When LiVPtZn (F-43m) is calculated with N12, the lowest Γ-point phonon frequency excluding acoustic modes (imaginary reported as negative) is 194.9 cm^-1. When ordered Hf0.5Zr0.5Ta2MoC3 (Pm, No. 6) (+1.5% isotropic strain within the (010) plane) is calculated with r2SCAN, the average volume per atom is 12.7 Å3/atom. We ran SCAN on MgBePbSiAs4 (C2, No. 5) and found that its calculated smallest valence-to-conduction band gap at the same k-point is 0.397 eV. When HfTi4N (C2/c, No. 15) (+2.4% isotropic strain within the (010) plane) is calculated with r2SCAN, the a is 13.59 angstrom, the b lattice parameter is 5.113 angstrom, the c-axis length is 5.823 angstrom, the density is 6.535 g/cm^3, the nearest-neighbor distance averaged over all atoms is 2.225 angstrom and the smallest first-neighbour distance of hafnium is 2.946 angstrom. We ran PBEsol on CsGa6 (Pm-3m, No. 221) (remark: without LO-TO splitting) and found that its highest Γ-point phonon frequency is 347 cm^-1. We ran PBEsol on Mn3Zn11 (Immm) (-2% biaxial strain in the (001) plane) and found that its first-shell Zn bond distance (max.) is 2.813 angstrom and its (001) out-of-plane strain is 1.192 %. We ran LDA on Sn4Zn2Se5Te (P3m1) (remark: doubtful) and found that its effective mass of electrons is 0.61 m_e. When ScHf3C2Te2 (P3m1) is calculated with MACE-MPA-0 (machine-learned potential), the Voigt–Reuss–Hill shear modulus is 84.36 GPa, the polycrystalline Young's modulus (Hill) is 212.0 GPa, the c11 is 245.3 GPa, the c12 is 85.04 GPa, the c13 is 98.54 GPa and the c33 is 252.4 GPa. We ran GAM on HgAl2Po4 (I-4, No. 82) and found that its calculated band-gap energy is 0.16 eV. We ran PBEsol on rhombohedral potassium niobate (R3m, No. 160) and found that its Voigt–Reuss–Hill shear modulus is 48.11 GPa, its polycrystalline Young's modulus (Hill) is 129.0 GPa, its c11 is 241.2 GPa, its c12 is 97.21 GPa and its c13 is 74.68 GPa. We ran MACE-MPA-0 (machine-learned potential) on Hf5Mn4Cu (P4/mmm, No. 123) (ε_[110] = +2.4%, uniaxial) and found that its energy relative to the unstrained structure is 4.932 meV/atom and its longitudinal stress in uniaxial tension (+) or compression (−) is 4.091 GPa. When Ba3Nb2HfO9 (P-3m1, No. 164) is calculated with SevenNet-0 (machine-learned potential), the average volume per atom is 14.5 Å3/atom. When Ga4AlN2As3 (Imm2, No. 44) is calculated with r2SCAN+rVV10 (remark: doubtful: it includes the strain energy of another functional's geometry), the formation enthalpy is -0.40 eV/atom. We ran PBEsol on Sr2FeAsO6 (I4/m) (spins alternating (110) planes) and found that its average volume per atom is 11.4 Å3/atom. When B2Cl3I3 (P-6) is calculated with PET-OMAD-S+D3(BJ) (machine-learned potential) (remark: without LO-TO splitting), the highest Γ-point phonon frequency is 921 cm^-1. We ran r2SCAN on copper metavanadate (Amm2, No. 38) (remark: doubtful) and found that its effective mass of electrons is 4.82 m_e.